First-principles data

formula  system  theory  remark  energy of the saddle point relative to the starting site (without zero-point energy) [eV]
outward hopping of atomic fluorine at the Si-terminated C54-type TiSi₂(111) surface  axes a < b < c, the most weakly bound atom of an adsorbed layer of 4.4 F atoms/nm² (3 per cell), with the others left on the surface, from its most stable site up to 2.15 Å deep to that on the surface  BEEF-vdW on rescaled rev-vdW-DF2 geometries  not checked against measurements; the clean surface is partly reconstructed; a lower route may have been missed; the saddle leads to a state with another adatom moved; not the effective barrier, as the route passes a lower minimum that would trap the atom  0.01